First-principles data

formula, system, functional, remark, ⁶⁷Zn C_Q [MHz]
amorphous In-Ga-Zn-O (In:Ga:Zn = 1:1:4), "Zn atom (bonded to 4 O and 1 H; to 4 O without the defect; 1.79 Å from the defect) at an O vacancy holding two H (charge +2; as one H on metal and a hydroxyl; the missing O was bonded to 4 Zn; nearest metals Zn at 2.0 Å, Zn at 2.3 Å, Zn at 2.3 Å, Zn at 2.3 Å and Zn at 3.5 Å)", LAK on r²SCAN geometries, such values missed their lab check; a learned potential made the glass, 14.5